PW91 gives ordered ZnSe0.5Te0.5 (11-20) (R3m) (4.2 Å slab) a theoretical smallest direct gap of 2.336 eV. Experimentally, bulk ZnSe0.5Te0.5 (alloy, F-43m) has a band gap of 2.3 eV.

HSE06 predicts that YbH2 (Pnma) (remark: 4f levels left out) has a theoretical smallest direct gap of 5.032 eV.

r2SCAN predicts that the (111) surface of K2S (Fm-3m) (17.0 Å film) has a theoretical smallest direct gap of 2.661 eV.

PBE gives the (100) surface plane of dilithium cyanamide (Li2CN2) (I4/mmm) (5.6 Å slab) a theoretical smallest direct gap of 3.432 eV.

r2SCAN gives ordered Mg0.5Zn0.5Se (10-10) (R-3m) (7.7 Å slab) a theoretical smallest direct gap of 0.810 eV.

LDA gives the (001) surface plane of plumbous iodide (PbI2) (P42/mnm) (9.5 Å slab) a theoretical smallest direct gap of 2.144 eV. In experiments on bulk PbI2 (hexagonal, P-3m1), the band gap is 2.32 eV (298 K).

HSE06 gives wurtzite ZnS (P63mc) a theoretical smallest direct gap of 3.744 eV. In experiments on it, the band gap is 3.91 eV (2H, 2 K, gap at Gamma).

HSE03 gives a thin (001)-oriented layer of caesium iodide (CsI) (≈8 Å thick, Cs → Tl substitution at the outermost Cs sites) a theoretical smallest direct gap of 3.682 eV.